DFT results

amorphous In-Ga-Zn-O (In:Ga:Zn = 2:3:1), O atom (bonded to 2 In and 2 Ga; to 1 In and 2 Ga without the defect; 3.79 Å from the defect) at an O vacancy holding one H (charge -1; as H on metal; the missing O was bonded to 1 In and 2 Ga; nearest metals Ga at 1.7 Å, In at 1.8 Å, Ga at 2.1 Å, Ga at 3.0 Å and Ga at 3.5 Å); HSE06 on r²SCAN geometries (remark: such values missed their lab check; a learned potential made the glass; the structure isn't a minimum in HSE06; metals trap two of the electrons, and in HSE06 such forms are almost never as stable as charge +1; includes a lasting rearrangement of the glass); nuclear quadrupole coupling constant C_Q of ¹⁷O 4.94 MHz